crystal & space group & system & functional & remark & result \\
\hline
Sc$_{3}$Se & #62 & neutral missing Se atom (VSe), calculated in a cell of 32 atoms & SCAN+rVV10 & - & electronic DOS in a window of about ±0.4 eV centered on the Fermi energy 1.042 states/eV per atom \\
LaPd & #62 & Ag on the Pd site (AgPd), 1 out of 16 & DFT-PBEsol & - & substitution energy 1.07 eV \\
AgNi$_{8}$Y$_{3}$ & #8 & neutral missing Ni atom (VNi) (site 3 of 4), calculated in a cell of 36 atoms & DFT-r2SCAN & - & mean outward relaxation of the nearest neighbours around the defect 0.034 Å; maximum host-atom displacement Δr$_{max}$ 0.067 Å \\
HfPdSi & Pnma & Bi substituting for Si, 1 in 8 & GAM & - & calculated energy of the lowest unoccupied state relative to the highest occupied state 0.000 eV \\
(100)-oriented CrKLiO$_{4}$ surface & #82 & thickness t = 8.3 Å & DFT-HSE06 & - & electron affinity (EA) 3.37 eV \\
Zr2Ti2CrN5 & I4mm & (110) surface, 6.6 Å film & DFT-HSE06 & not the ground state & net magnetic moment μ 0.32 μB per atom \\
Sr2PtNSb & P4/mmm & Pb substituting for Sb, 1 in 6 & r²SCAN+SOC & - & substitution energy 0.93 eV \\
L12 Pd$_{3}$Sn & - & Au on the Sn site (AuSn), 25% Au substitution & DFT-r2SCAN & - & cell length a 3.992 Å; mean dopant-site bond length (CN = 12) 2.836 Å; change in cell volume per atom -0.698 % \\
N$_{31}$OPd$_{16}$ & #146 & - & DFT-r2SCAN & - & cell length a 14.16 Å; length of lattice vector c 8.679 Å \\
IrPdZnSn & I-4m2 & neutral Ir vacancy, 32-atom cell, from the pure elements & SOGGA11 & - & E$_{form}$ 0.51 eV \\
Au$_{5}$In & #123 & Pb on the In site (PbIn), 1 out of 4 & DFT-r2SCAN & - & substitution energy 0.69 eV \\
AlAsGa$_{6}$P$_{6}$ & #160 & Si on the Ga site (SiGa) (site 3 of 6), 1 out of 18 & DFT-HSE06 & - & calculated widest gap in the density of states around E$_{F}$ 1.831 eV; calculated energy of the lowest unoccupied state relative to the highest occupied state 0.000 eV \\